melt-quenched amorphous InGaZnO$_4$ (quench rate 3 K/ps), Ga atom (bonded to 4 O at 1.79 to 1.88 Å), defect-free quenched configuration #8 / r²SCAN with semicore states (remark: such values missed their lab check; a learned potential made the glass; the sign means little, as η is near 1) / quadrupole coupling C_Q of ⁷¹Ga: -26.0 MHz